compound; symmetry; system; theory; lowest optical phonon at the zone centre (negative if imaginary) [cm⁻¹]; mean lattice thermal conductivity at 300 K [W/(m K)]; lattice thermal conductivity across the c axis at 300 K [W/(m K)]; lattice thermal conductivity along the c axis at 300 K [W/(m K)]; mean lattice thermal conductivity at 300 K with a single isotope of each element [W/(m K)]
In2GaAlO6; P-6m2; at 5 GPa; GGA-PBEsol; 88.60; 27.16; 28.68; 24.13; 27.27